Calculated properties

Q: What does LAK on r2SCAN geometries give for an In atom (neighbours O at 2.05, 2.05, 2.06, 2.18 and 2.34 Å; nearest metal Ga at 3.10 Å; 2.48 Å from the defect) at an O vacancy holding one H (charge 0; as H on metal; the missing O was bonded to 2 In and 1 Ga; nearest metals Ga at 2.1 Å, Ga at 2.3 Å, In at 2.5 Å, In at 2.7 Å and In at 3.4 Å) in InGaZnO4 (amorphous) (remark: a learned potential made the glass; it may ionize in a larger cell; this form is never the stable one in HSE06)?
A: The net s spin on the atom (in its PAW sphere) is 0.003 electrons, the net p spin on the atom (in its PAW sphere) is 0.002 electrons and the net d spin on the atom (in its PAW sphere) is 0.001 electrons.